Computed values

1. I4/m Nb5Te4(100) on top of P2_1/m PbTi3O7(100): r2SCAN+rVV10 shortest distance across the interface 2.21 angstrom, interface dipole 0.903 eV
2. Cmcm ZrSi2(010) on I4/mmm Sr4As2O(001): r2SCAN+rVV10 shortest distance across the interface 2.57 angstrom